Simulation summary

Task: estimate the r2SCAN+rVV10 result for Au1 Br6 La1 (C2) (spin-paired calculation).
Answer: ΔHf -1.11 eV/atom

Q: What does GGA-PBE give for Al1 Ga1 V6 (Pm-3)?
A: The ΔHf is -0.16 eV/atom.

Q: What does r²SCAN give for Ca2PtAl (Amm2)?
A: The ΔHf is -0.72 eV/atom.

Q: What does r²SCAN give for Ni3 O9 Sr4 (C2)?
A: The ΔHf is -2.09 eV/atom.